DFT results

According to DFT-PBE, SnZn$_{2}$GeO$_{6}$ (R3) ((10$\bar{1}$0)-plane biaxial strain: +1.5%) has a mean electron mass of 0.19 m_e.
At the DFT-r2SCAN level, Na2MgC2O6 (R-3) shows a mean electron mass of 1.19 m_e.
According to r²SCAN+rVV10, tetrabromosilane (SiBr$_{4}$) (P2$_{1}$/c) ([001] axis strained by +1.5%, remaining dimensions unchanged) has a mean electron mass of 0.69 m_e.
At the DFT-PBE level, NbTaLi$_{2}$O$_{6}$ (R$\bar{3}$) shows a mean electron mass of 0.62 m_e.
According to PBE+D3(BJ), AlB3N2P2 (Pmm2) has a mean electron mass of 0.50 m_e.
At the DFT-PBEsol level, AlGaY$_{2}$O$_{6}$ (R3) shows a mean electron mass of 0.58 m_e.
At the DFT-PBE level, LiCu₂SbI₆ (P4/m) (remark: doubtful: the gap is so narrow that the bands may be inverted) shows a mean electron mass of 0.04 m_e.
At the DFT-PBEsol level, TlSbO3 (R-3) (on the lattice of KSbO3) shows a mean electron mass of 1.27 m_e.
According to DFT-r2SCAN, Ge$_{3}$SnO$_{8}$ (P2/m) has a mean electron mass of 0.24 m_e.
At the DFT-PBE level, Y2TaNbO8 (C222) (+2.4% uniaxial strain along [001], other dimensions held) (remark: doubtful) shows a mean electron mass of 0.51 m_e.
At the DFT-PBE level, a free-standing 2D crystal of AgP$_{2}$BiSe$_{6}$ (biaxial strain ε$_{∥}$ = +3%) shows a mean electron mass of 0.23 m_e.
According to SCAN, tetragonal calcium chloride (pressure: 3 GPa) has a mean electron mass of 0.82 m_e.
According to TPSS, rock-salt lithium bromide (pressure: 1.5 GPa) has a mean electron mass of 0.34 m_e.
At the DFT-PBEsol level, YTaO4 (P21) (+3.38% shear strain between [001] and [010]) shows a mean electron mass of 1.40 m_e.
At the PBE+D3(BJ) level, Ga$_{2}$In$_{6}$Se$_{5}$S$_{3}$ (P3m1) (-1.5% axial strain in the [1$\bar{1}$00] direction) shows a mean electron mass of 0.10 m_e.
At the DFT (LDA) level, Cd₆SeSTe₄ (P3, #143) (-2.4% uniaxial deformation along [1-100]) (remark: doubtful: the gap is so narrow that the bands may be inverted) shows a mean electron mass of 0.05 m_e.